Simulation summary

Calculations on the reaction Si-H* + Ta(NMe2)5 → Si-Ta(NMe2)4* + HNMe2 (ligand exchange on a hydrogen-ended surface) on H/Si(111) at a coverage of one H on each first-layer Si (1.15 nm² cell) with r²SCAN+rVV10 yield a reaction-induced change in the cell's outward surface dipole, with any gaseous byproduct removed, relative to the surface before the step of 1.05 e Å. With r²SCAN+rVV10, we obtain for the reaction O-Ta(NMe2)4* + N2H4 → O-Ta(NMe2)3(NHNH2)* + HNMe2 (co-reactant's ligand exchange; following O-H* + Ta(NMe2)5 → O-Ta(NMe2)4* + HNMe2; the grafted Ta is bonded to one O of the surface) on α-cristobalite SiO2(101) surface with 4.9 single silanol groups/nm² (1.63 nm² cell) a reaction-induced change in the cell's outward surface dipole, with any gaseous byproduct removed, relative to the surface before the step of 0.31 e Å.